First-principles data

hexagonal TaSiC2 (11-20) surface (space group P63mc, hexagonal), 6.4 Å film / PBE / electronic DOS in a window of about ±0.2 eV centered on the Fermi energy 0.258 states/eV per atom
tetragonal WGeSi (100) surface (space group I4mm, tetragonal), 4.9 Å film / optB86b-vdW / electronic DOS in a window of about ±0.2 eV centered on the Fermi energy 0.477 states/eV per atom
monoclinic GaAl5 (100) surface (space group C2/m, monoclinic), 6.0 Å film / PBE (remark: doubtful: the k-mesh, or the interpolation on it, may be too coarse) / electronic DOS in a window of about ±0.2 eV centered on the Fermi energy 0.413 states/eV per atom
face-centered cubic Sn (001) surface, 9.5 Å film / r²SCAN / electronic DOS in a window of about ±0.2 eV centered on the Fermi energy 0.465 states/eV per atom
rhombohedral CoCu (11-20) surface (space group R-3m, rhombohedral), 7.5 Å film / r²SCAN / electronic DOS in a window of about ±0.2 eV centered on the Fermi energy 0.622 states/eV per atom / spin polarization near the Fermi level -47.57 % / maximum local spin moment 2.023 μ_B
MoSi2-type Ti2Zn (110) surface, 8.5 Å film / PBE / electronic DOS in a window of about ±0.2 eV centered on the Fermi energy 1.658 states/eV per atom
orthorhombic SnPb2SiCGe3 (space group Amm2, orthorhombic) / r²SCAN / electronic DOS in a window of about ±0.2 eV centered on the Fermi energy 0.113 states/eV per atom
fluorite-type PtAl2 / PW91 / electronic DOS in a window of about ±0.2 eV centered on the Fermi energy 0.393 states/eV per atom / average electron speed at the Fermi level 9.919 10⁵ m/s
orthorhombic CoNiGeSi (010) surface (space group Pmn21, orthorhombic), 10.5 Å film / PBEsol / electronic DOS in a window of about ±0.2 eV centered on the Fermi energy 0.680 states/eV per atom
Nb3S4 (space group P63/m), (0001) surface, 8.4 Å film / r²SCAN / electronic DOS in a window of about ±0.2 eV centered on the Fermi energy 0.628 states/eV per atom
orthorhombic Ni2CuSn (010) surface (space group Ama2, orthorhombic), 9.2 Å film / PBEsol / electronic DOS in a window of about ±0.2 eV centered on the Fermi energy 0.722 states/eV per atom
monoclinic ordered NiGe0.5Si0.5 (010) surface (space group P21/m, monoclinic), 3.4 Å film / PBEsol (remark: doubtful) / electronic DOS in a window of about ±0.2 eV centered on the Fermi energy 0.322 states/eV per atom
trigonal PdNiSi (11-20) surface (space group P3m1, trigonal), 4.0 Å film / LDA / electronic DOS in a window of about ±0.2 eV centered on the Fermi energy 0.843 states/eV per atom
CeIr2P2 (space group P4/nmm) / rev-vdW-DF2 / electronic DOS in a window of about ±0.2 eV centered on the Fermi energy 0.856 states/eV per atom
AlB2-type ScB2 (11-20) surface, 9.4 Å film / AM05 (remark: doubtful) / electronic DOS in a window of about ±0.2 eV centered on the Fermi energy 0.433 states/eV per atom
monoclinic NiCu5 (100) surface (space group C2/m, monoclinic), 12.2 Å film / PBE / electronic DOS in a window of about ±0.2 eV centered on the Fermi energy 0.456 states/eV per atom
orthorhombic TiRuO4 (010) surface (space group Cmmm, orthorhombic), 13.3 Å film / r²SCAN / electronic DOS in a window of about ±0.2 eV centered on the Fermi energy 0.315 states/eV per atom / spin polarization near the Fermi level -89.76 % / maximum local spin moment 1.132 μ_B
tetragonal Pt2Si (101) surface (space group I4/mmm, tetragonal), 9.9 Å film / PBE / electronic DOS in a window of about ±0.2 eV centered on the Fermi energy 0.311 states/eV per atom
Al3Ni2 (space group R-3m) / AM05 / electronic DOS in a window of about ±0.2 eV centered on the Fermi energy 0.393 states/eV per atom
hexagonal ordered Sn0.5Ge0.5 (space group P63/mmc, hexagonal) / PBE+D3 / electronic DOS in a window of about ±0.2 eV centered on the Fermi energy 0.497 states/eV per atom
tetragonal HfSiTe (100) surface (space group P4/nmm, tetragonal), 7.3 Å film / r²SCAN (remark: doubtful) / electronic DOS in a window of about ±0.2 eV centered on the Fermi energy 0.304 states/eV per atom
orthorhombic CrB4 (110) surface (space group Immm, orthorhombic), 9.7 Å film / LDA (remark: doubtful) / electronic DOS in a window of about ±0.2 eV centered on the Fermi energy 0.326 states/eV per atom
hexagonal Ge (0001) surface (space group P63/mmc, hexagonal), 7.4 Å film / PBEsol / electronic DOS in a window of about ±0.2 eV centered on the Fermi energy 0.481 states/eV per atom
γ-TiAl (space group P4/mmm) / r²SCAN / electronic DOS in a window of about ±0.2 eV centered on the Fermi energy 0.785 states/eV per atom / average electron speed at the Fermi level 4.134 10⁵ m/s
ThCr2Si2-type BaPd2As2 (100) surface, 6.7 Å film / PBEsol / electronic DOS in a window of about ±0.2 eV centered on the Fermi energy 0.551 states/eV per atom
hexagonal TaNbCP (space group P-6m2, hexagonal) / PBEsol / electronic DOS in a window of about ±0.2 eV centered on the Fermi energy 0.494 states/eV per atom / average electron speed at the Fermi level 4.975 10⁵ m/s / modulus of rigidity (Hill average) 48.72 GPa / E_VRH 134.6 GPa / c11 245.3 GPa / c12 222.8 GPa
tetragonal TaVC2 (110) surface (space group P4/mmm, tetragonal), 6.5 Å film / revPBE+SOC / electronic DOS in a window of about ±0.2 eV centered on the Fermi energy 0.620 states/eV per atom
ordered W0.5Mo0.5Si2, film, in (100) orientation,, about 8 Å thick ({001} on the underlying tetragonal axes), with Ge for the outermost Si / LDA / electronic DOS in a window of about ±0.2 eV centered on the Fermi energy 0.581 states/eV per atom
WAl2 (space group Cmmm), (100) surface, 5.5 Å film / optB88-vdW / electronic DOS in a window of about ±0.2 eV centered on the Fermi energy 0.779 states/eV per atom
face-centered cubic Rh / PW91 / electronic DOS in a window of about ±0.2 eV centered on the Fermi energy 1.369 states/eV per atom / average electron speed at the Fermi level 5.883 10⁵ m/s
monoclinic Zr2S2SeTe (space group Pm, monoclinic), 2D sheet, 1 layer / PBE+D3(BJ) (remark: doubtful) / electronic DOS in a window of about ±0.2 eV centered on the Fermi energy 0.128 states/eV per atom
rhombohedral GeIn2Te4 (space group R-3m, rhombohedral), 2D sheet, 1 layer / r²SCAN+rVV10 / electronic DOS in a window of about ±0.2 eV centered on the Fermi energy 0.196 states/eV per atom